{"compound": "Sr4Dy4AgCu2AuTe6Se6", "space_group": "Pm", "method": "r²SCAN+rVV10", "ΔEf [eV atom⁻¹]": -1.6}
{"compound": "theta-TaN", "space_group": "P-6m2", "method": "r2SCAN", "ΔEf [eV atom⁻¹]": -1.3, "expt.": "TaN (phase not stated): formation enthalpy -58.2 kcal/mol (298 K)"}
{"compound": "Cu6Be2Si3 (copper beryllium silicide)", "space_group": "Ibam", "system": "(011) face", "method": "r2SCAN", "remark": "perhaps lowered by a distortion", "surface energy per unit area [J m⁻²]": 0.7}
{"compound": "Mg3Pt3Ge4 (magnesium platinum germanide)", "space_group": "Im-3m", "system": "(111) face", "method": "r2SCAN", "electron work function [eV]": 4.1}